DFT results

B in-diffusion at Si-terminated TaSi₂(101̄2), starting at the energetically preferred surface site and ending at the preferred site in the first 2.15 Å below the surface, 1.0 B atoms/nm²
functional: RPBE on rescaled rev-vdW-DF2 geometries
remark: not checked against measurements
Ea (overall, without ZPE): 1.28 eV

W₃NiB₃ (Cmcm, #63), r²SCAN geometry, a < b < c setting
functional: PBEsol + Boltzmann transport with a constant mean free path
remark: the same calculation in r2SCAN missed its lab check
ordinary RH (B ∥ a, B → 0, 295 K): -3.31 ×10⁻¹⁰ m³/C
low-field ordinary Hall constant at 295 K for a field applied along the b direction (positive if hole-like): -0.759 ×10⁻¹⁰ m³/C
ordinary Hall coefficient R0 in the low-field limit (T = 295 K, H ∥ c, negative for electrons): -2.05 ×10⁻¹⁰ m³/C
295 K ordinary Hall coeff. (low field, avg. over directions, − for electrons, + for holes): -2.04 ×10⁻¹⁰ m³/C

gaseous SiCl3I⁺, doublet, cation of: trichloroiodosilane
functional: ωB97X-D3(BJ)
ZPVE: 0.178 eV
minimum harmonic frequency ω_min: 63 cm-1
highest harmonic vibrational frequency: 708 cm-1

reaction SiH3Cl(g) → 3/4 Si(s) + 1/4 SiCl4(g) + 3/2 H2(g)
functional: rev-vdW-DF2
remark: not checked against measurements
reaction energy from total electronic energies: -0.21 eV
reaction Gibbs energy at 200 °C with all gaseous species at partial pressures of 1 bar: -0.53 eV
reaction Gibbs energy at 300 °C with all gaseous species at partial pressures of 1 bar: -0.59 eV
reaction Gibbs energy at 400 °C with all gaseous species at partial pressures of 1 bar: -0.65 eV

a-TiO₂ with a surface OH coverage of 4.1 per nm², reaction Ru(tmm)(CO)3 → Ru(tmm)(CO)2* + CO (Ru(tmm)(CO)3 = tricarbonyl(trimethylenemethane)ruthenium) at a full inhibitor layer of trimethoxy(propyl)silane (bound by Si(nPr)(OMe)3 + H* → SiC5H13O2* + CH4O; 2.0 per nm²), surface cell area 1.46 nm², p = 10 Pa
functional: transition-state theory on HSE06-D3(BJ)//r²SCAN+rVV10
remark: not checked against measurements; one patch of a glass that a learned potential made; with estimated vibrations
log10 of the net rate per site in s⁻¹ at 150 °C, ignoring competing reactions: -16.4
log10 of the net rate per site in s⁻¹ at 250 °C, ignoring competing reactions: -13.4
log10 of the net rate per site in s⁻¹ at 350 °C, ignoring competing reactions: -11.4

polar orthorhombic (Pca21) Hf₀.₅Zr₀.₅O₂ with Ge on 9.38% of the cation sites, fully relaxed Zr₁₅Hf₁₄Ge₃O₆₄ supercell, one special quasi-random structure
functional: r²SCAN+rVV10
ECN of Ge: 5.5
mean bond distance of Ge to its bonded neighbours: 1.909 Å
ECN of Hf: 6.4
mean bond distance of Hf to its bonded neighbours: 2.115 Å
ECN of Zr: 6.4
mean bond distance of Zr to its bonded neighbours: 2.133 Å

intermediate in the aqueous cleavage of the Ge-Ge bond of Ge(GeH3)2(OH)-GeH3 (a cluster model of germanium) by HF2⁻, 3 further explicit waters, etchant at 1 mol/L, direct path with no adduct; at this point: with the bond broken and a new group on the center
functional: B3LYP-D4/C-PCM
internuclear distance of the scissile Ge–Ge bond to the leaving group: 3.955 Å
germanium–fluorine distance in the new bond: 1.832 Å
bond angle between the newly attached and departing groups: 172 deg

4H-carborundum, B_{Si}–Oᵢ center, 4H polytype, charge 0, spin 1/2, on the hexagonal site of Si, about C1 symmetry, nucleus: C with 1 O at 1.44 Å and 3 Si at 1.86 to 1.88 Å, 3.62 Å from the atom with the most spin
functional: PBEsol on HSE06 geometries
isotropic ¹³C hyperfine coupling constant: 13.8 MHz
b(¹³C) (where A∥ = a + 2b): 3.59 MHz
local spin population from Voronoi analysis: 0.026 electrons

Ta2N (P-31m), Mn migration by the vacancy mechanism, on Ta's site, paired with a vacancy of Ta
functional: RPBE on r²SCAN geometries
remark: the same calculation in r2SCAN missed its lab check
extrinsic diffusion activation energy (fixed vacancy concentration): 2.87 eV

gaseous BCl3(NHMe2), name: trichloro(dimethylamine)boron
functional: ωB97M-V without VV10//ωB97X-D3(BJ)
permanent electric dipole moment: 6.49 D

polar orthorhombic (Pca21) Hf₀.₅Zr₀.₅O₂ with Sr on 3.12% of the cation sites and compensating vacancies on 1.56% of the O sites, (111)-oriented film, ε = -1% (biaxial), one Zr₁₆Hf₁₅SrO₆₃ special quasirandom structure, monodomain, x1 along the long cell axis, x3 along P referenced to fluorite
functional: r²SCAN
remark: not checked against measurements
elastic stiffness coefficient c11 (Voigt notation): 381 GPa
elastic stiffness coefficient c22 (Voigt notation): 384 GPa
elastic stiffness coefficient c33 (Voigt notation): 380 GPa
elastic stiffness coefficient c23 (Voigt notation): 127 GPa
elastic stiffness coefficient c13 (Voigt notation): 118 GPa
elastic stiffness coefficient c12 (Voigt notation): 149 GPa

Au (gold) (Fm3̄m, #225), under [110] uniaxial tensile stress
functional: r²SCAN
volumetric strain at a tensile strain of 1%: 0.1 %
volumetric strain at a tensile strain of 2.5%: 0.3 %
volumetric strain at a tensile strain of 3.1%: 0.3 %
volumetric strain at a tensile strain of 3.8%: 0.4 %
volumetric strain at a tensile strain of 4.3%: 0.4 %
volumetric strain at a tensile strain of 5%: 0.4 %

Re-for-Mo substitution in a freestanding 2H-phase MoS₂ monolayer
functional: HSE
remark: such sites, shapes and spins missed their lab check
M_tot (spin only, q = +1): 0.0 Bohr magnetons
Re–S bond length to the nearest neighbor (q = +1): 2.37 Å
Bader (QTAIM) charge of the Re atom, q = +1: 1.04 e
M_tot (spin only, q = 0): 1 Bohr magnetons
M_tot (spin only, q = -1): 0.0 Bohr magnetons
Re–S bond length to the nearest neighbor (q = -1): 2.32 Å

V_O near the a-Al₂O₃/a-InGa₃Zn₂O₈ interface, interface 2, depth 0.4 Å into a-Al₂O₃, CN(Al) = 2, CN(Ga) = 1, CN(In) = 1
functional: HISS
remark: one site in one model; a nearby site is lower; a lower state of another sort isn't counted; includes a wider rearrangement of the stack; not converged with the cell's size; a lower structure may be missing; the same calculation in HSE06 missed its lab check
effective correlation energy U_eff at charge state +1: -2.20 eV

beta-trisilicon tetranitride (P6₃/m, #176), Ti_{Si} center, zero net charge
functional: r²SCAN + T-matrix
remark: not checked against measurements; this method makes the pure crystal's conductivity far too high
resonance frequency for phonon scattering: 5.4 THz

pristine tungsten (110) substrate, N atom (in C6H18HfN3; bonded to 2 C and Hf) of the adsorbed product of the step Hf(NMe2)4 → Hf(NMe2)3* + NMe2*, adsorbed at an areal density of 0.88/nm²
functional: RPBE ΔSCF on r²SCAN+rVV10 geometries
remark: its lab check passed, but had no case like this; the product may have lower forms; the hole is probably overscreened in this small cell; a charge-transfer final state, so the main line may lie higher
N 1s XPS peak position on a Fermi-referenced binding-energy scale calibrated with one measured line: 398.14 eV

low-density amorphous structure of InGaZnO₄ at 5.53 grams per cubic centimetre, In atom (bonded to 5 O; 3.18 Å from the defect) at interstitial H (charge -1; as H on metal; nearest metals In at 1.9 Å, In at 2.3 Å, Ga at 3.2 Å, In at 3.2 Å and In at 3.3 Å)
functional: LAK on r²SCAN geometries
remark: such values missed their lab check, which had only other elements; a learned potential made the glass; usually not the lowest form at this charge
QCC C_Q for In-115: -126 MHz

a free-standing (110) film of 8 cation layers cut from monoclinic (P21/c) HfO2, with 1 × (O replaced by 2 F) on each face per 38 Å² cell
functional: r²SCAN+rVV10
remark: not checked against measurements
average net cation charge from Bader analysis in cation layer 1 from the surface, mean of both surfaces: 2.64 e
average net cation charge from Bader analysis in cation layer 2 from the surface, mean of both surfaces: 2.66 e
average net cation charge from Bader analysis in cation layer 3 from the surface, mean of both surfaces: 2.65 e
average net cation charge from Bader analysis in cation layer 4 from the surface, mean of both surfaces: 2.65 e

neutral Be atom interacting with a neutral Xe atom in vacuum, lowest-lying state found, central collision (b = 0), energy in the centre-of-mass frame
functional: scalar-relativistic ωB97M-V
remark: not checked against measurements
classical turning point at 1 eV: 2.424 Å
classical turning point at 3 eV: 1.951 Å
classical turning point at 10 eV: 1.528 Å
classical turning point at 30 eV: 1.204 Å
classical turning point at 100 eV: 0.859 Å
classical turning point at 300 eV: 0.605 Å

the gas-phase dissociative ionization e⁻ + Si(vinyl)F → SiF + C2H3⁺ + 2 e⁻
functional: r²SCAN-D4//ωB97X-D3(BJ)
remark: not checked against measurements
0 K thermochemical threshold energy: 12.19 eV

clean NiAl(110), Hf atom (bonded to 4 Cl, and to Ni of the surface) of intact adsorbed HfCl4, adsorbed at an areal density of 1.08/nm²
functional: PBEsol ΔSCF on r²SCAN+rVV10 geometries
remark: its lab check passed, but had no case like this; its calibration, in a metal, may not carry over; less sure for a transition metal in a compound
Hf 4f7/2 XPS peak position on a Fermi-referenced binding-energy scale calibrated with one measured line: 15.77 eV

amorphous Al2O3 with 7.2 OH per nm², Co atom (bonded to 7 C) of intact adsorbed CoCp(CO)2, coverage 0.90 per nm²
functional: r²SCAN ΔSCF on r²SCAN+rVV10 geometries
remark: its lab check passed, but had no case like this; one small patch, and a learned potential made the glass; the surface is metastable, as it has a lower form; its calibration, in a metal, may not carry over; less sure for a transition metal in a compound
Co 2p3/2 core ionization energy (relative to the vacuum level of the surface with no adsorbate, calibrated using one experimental peak): 786.62 eV

GaN:Sc (33.3 cat%), layered hexagonal structure with the layers fixed flat, pinned to the wurtzite polymorph's (0001) surface mesh, biaxial in-plane strain of +2%, cation disorder from a single Ga₃₂Sc₁₆N₄₈ SQS
functional: GGA-PBEsol
remark: not checked against measurements
film energy relative to the wurtzite-type film: 200.4 meV per formula unit

the aqueous cleavage of the Ga-N bond of Ga(OH)2(H2O)-NHGa(OH)2(H2O) (a cluster model of GaN) by HCl, 3 further explicit waters, etchant at 1 mol/L, its parts already together, a path on which the metal first binds the new group
functional: r²SCAN-D4/SMD//B3LYP-D4
remark: this method missed its lab check; no saddle was found, so a constrained structure stands in for it; includes the metal's uptake of water; the metal may hold too few waters; forms with a further bridge, which can be much lower, were left out
Gibbs free energy change at 25 °C from the separated reactants to transition state 1 (Ga-Cl bond-forming step): -22.5 kJ/mol

Al₀.₆₇Sc₀.₃₃N:La (8.33 cat%), layered hexagonal structure with the layers fixed flat, pinned to the wurtzite polymorph's (0001) surface mesh, biaxial in-plane strain of +1%, cation disorder from a single Al₂₈Sc₁₆La₄N₄₈ SQS
functional: DFT-LDA
remark: the same calculation in HSE06 missed its lab check
theoretical bandgap (counting any defect levels): 1.01 eV

gas-phase reaction PH2(OH) → PH2 + OH
functional: PBE0-D3(BJ)
remark: not checked against measurements
ΔH_diss(298 K) of the bond: 359.8 kJ/mol
reaction entropy at a temperature of 298 K and a pressure of 1 bar: 145 J/(mol K)

Pd₂Si (dipalladium silicide) (P6̄2m, #189), Pdᵢ center, non-split, open-site interstitial, lowest E_f of those found
functional: PBEsol + dilute-defect thermodynamics with r²SCAN vibrations
remark: not checked against measurements; the vibrations may not be converged with the k-points; the crystal distorts easily, so it may depend on the cell; may be far off, as the crystal is nearly unstable
log₁₀ of the thermal-equilibrium defect concentration per lattice site at 400 °C at exact stoichiometry: -9.4
base-10 logarithm of the equilibrium number of defects per lattice site at 400 °C in off-stoichiometric material with 0.2 at.% excess palladium: -5.8
base-10 logarithm of the equilibrium number of defects per lattice site at 400 °C in off-stoichiometric material with 0.2 at.% excess silicon: -13.2

natively oxidized Cu (modeled by Cu₂O(100), 5.6 μ-OH/nm²) vs amorphous SiO₂ (4.1 OH/nm²), initial uptake of HfCl4 with no inhibitor, under 10 Pa of precursor
functional: transition-state theory on r²SCAN+rVV10 (no better than guessing on published processes)
remark: this method missed its lab check on sticking probabilities; first steps on ideal surfaces, not a film's selectivity; one patch of a glass that a learned potential made; the slab has a lower form; this approach missed its lab check on selectivity
log10(rate on oxidised Cu / rate on SiO₂) at 150 °C: 0.0
log10(rate on oxidised Cu / rate on SiO₂) at 250 °C: 0.0
log10(rate on oxidised Cu / rate on SiO₂) at 350 °C: 0.0

SiH₃SiH₂ on Si/Ir(111) at an Si precoverage of 7.8 atoms/nm², in-plane cell area 1.03 nm²
functional: r²SCAN+rVV10//rev-vdW-DF2
remark: the same calculation in rev-vdW-DF2 missed its lab check on clean surfaces
formation energy referenced to gas-phase SiH₄ and H₂: -1.02 eV

Ru(0001) with 1 ML of H in fcc sites, C atom (in C6H12; bonded to H and 2 C, and to Ru of the surface; C-C 1.49 to 1.53 Å, C-surface Ru 2.17 Å) of reacted 3-hexyne (turned into C6H11 (with H from the slab, on H and Ru)), adsorbed at an areal density of 0.99/nm²
functional: PBEsol ΔSCF on r²SCAN+rVV10 geometries
remark: its lab check passed, but had no case like this; other products may be lower
C 1s XPS peak position on a Fermi-referenced binding-energy scale calibrated with one measured line: 283.35 eV

reaction CH* → C* + H* on Si-terminated hexagonal MoSi2(10-11)
functional: r²SCAN+rVV10//rev-vdW-DF2
remark: the same calculation in rev-vdW-DF2 missed its lab check
Ea from the adsorbed reactant: 1.70 eV

YCuIn (P-62m), r2SCAN structure
functional: r²SCAN with spin–orbit coupling + Boltzmann transport with a constant mean free path
remark: the same calculation in r2SCAN missed its lab check; so anisotropic that a polycrystal's value can lie far from the mean
ordinary RH (B ∥ a, B → 0, 295 K): 2.00 ×10⁻¹⁰ m³/C
ordinary Hall coefficient R0 in the low-field limit (T = 295 K, H ∥ c, negative for electrons): 16.9 ×10⁻¹⁰ m³/C
295 K ordinary Hall coeff. (low field, avg. over directions, − for electrons, + for holes): 6.98 ×10⁻¹⁰ m³/C